Simulation summary

Mg2Be3SSe4 (R3m, No. 160) was studied in DFT-r2SCAN, where its electron band mass equals 0.39 m_e.